DFT results

With DD-r2SCANH with spin-orbit coupling, we obtain for Ba5OS4 in R-3m an Eg^dir − Eg (DD-r2SCANH) of 0.12 eV.
Calculations on the (111) face of orthorhombic potassium sodium iron oxide (K₂NaFeO₃) in Cmme with DFT-r2SCAN yield an E_surf of 0.61 J m⁻².
With DFT-r2SCAN, we obtain for tetragonal zinc gallium oxide (Zn₃GaO₄) in I4̄2m a cell volume per atom of 12.2 Å³ per atom.
With DFT-r2SCAN, we obtain for the (201̄) face of monoclinic intermetallic Y₂RhZn in P2₁/m a WF of 3.15 eV.
Calculations on Pb5Bi2S8 in C2/m with G0W0 with spin-orbit coupling yield a theoretical energy gap of 0.64 eV.
With DFT-r2SCAN, we obtain for hexagonal rubidium scandium oxide (RbScO₂) in P6₃/mmc a K0 of 106 GPa.
Calculations on 2H-CuScO2 in P63/mmc with DFT-r2SCAN (remark: no self-trapped carrier was found) yield a self-trapping energy for holes of 0.00 eV.
Calculations on the (112) face of orthorhombic manganese cobalt germanide (MnCoGe) in Pnma with DFT-r2SCAN yield an E_surf of 1.62 J m⁻².
With DFT-r2SCAN, we obtain for hexagonal titanium zinc antimonide (Ti₆ZnSb) in P6̄m2 a cell volume per atom of 16.9 Å³ per atom.
With DFT-r2SCAN, we obtain for orthorhombic zirconium tungsten nitride (Zr₃WN₆) in Ibca a calculated density of 7.20 g cm⁻³ and an E_coh of 6.77 eV/atom.
Calculations on a neutral Bi monovacancy (V_Bi) in orthorhombic rubidium strontium bismuth oxide (RbSr₂BiO₅) in Pnma with DFT-r2SCAN yield a net magnetic moment of the vacancy supercell relative to the pristine supercell of 1 Bohr magnetons.
With the study of doping limits (r2SCAN, against HSE06's band edges), we obtain for Ca3AsP2 in P-62m an E_CBM − E_pin for n-type doping of -0.603 eV and a lowest Fermi level attainable by p-type doping, referenced to the VBM of -0.68 eV.
With DFT-HSE06, we obtain for rhombohedral ScSbTe₃ in R3m a theoretical Eg (direct) of 1.01 eV.
With r2SCAN+rVV10, against HSE06's band edges, we obtain for Ni at an interstitial site (Niᵢ) in monoclinic mercury cadmium telluride (HgCd₂Te₃) in Cc a defect donor level below the conduction band edge of 0.17 eV and a depth of the deepest CTL from the closest band edge of 0.17 eV.
Calculations on tetragonal titanium bismuth telluride (Ti₃BiTe) in P4/nmm with DFT-r2SCAN yield a modulus of elasticity in shear of 19 GPa and an elastic modulus (E) of 48 GPa.
Calculations on orthorhombic magnesium mercury sulfide (Mg₂HgS₃) in Fdd2 with DFT-r2SCAN yield a formation energy of -1.16 eV/atom.
Calculations on tetragonal copper mercury aluminum sulfide (CuHg₂AlS₄) in I4̄ with r2SCAN+rVV10 yield a calculated density of 5.99 g cm⁻³, a formation energy ΔEcp relative to the most competing phases of 19 meV/atom and an E_coh of 3.28 eV/atom.
With r2SCAN+rVV10, we obtain for F at an interstitial site (Fᵢ) in tetragonal In₂Se₂S in I4₁md a change in cell volume induced by one extra fluorine atom of -15.8 Å3 and a ΔM_tot of the cell on adding one F atom of 0.00 Bohr magnetons.
Calculations on the (221) surface of BaPd3Ag2 in Cmmm with DFT-r2SCAN yield an E_surf of 1.03 J m⁻².
Calculations on Zr4RhCd in P4/mmm with DFT-r2SCAN yield a formation energy of -0.36 eV/atom.
With DFT-r2SCAN, we obtain for the (210) face of orthorhombic hafnium molybdenum silicide (HfMoSi) in Pnma an E_surf of 2.30 J m⁻².
With DFT-HSE06, we obtain for α-quartz-type GaAsO₄ in P3₁21 a theoretical energy gap of 5.41 eV.
Calculations on hexagonal lanthanum nickel germanide (La₂Ni₃Ge) in P6̄m2 with DFT-r2SCAN yield a modulus of elasticity in shear of 30 GPa and an elastic modulus (E) of 80 GPa.
Calculations on Pb at infinite dilution in rhombohedral Ta₄C₂N in R3̄m with DFT-r2SCAN yield a solution energy of Pb of 4.02 eV, an E_sol(Pb) at the solubility limit of 4.02 eV and a Pb impurity relaxation volume Ω_rel of 5.6 Å3.